Computed values

[PET-OMAD-S (machine-learned potential)] Hf2ZrSeTe5 [P3m1], Bi substituting for Hf (next to 6 Te), 1 in 8 (remark: doubtful: it includes the strain energy of another functional's geometry): substitutional energy = 2.81 eV
[DFT-PBEsol] AlPd2 [#62], point defect Au_Pd (site 2 of 2), 1 in 16: substitutional energy = 0.52 eV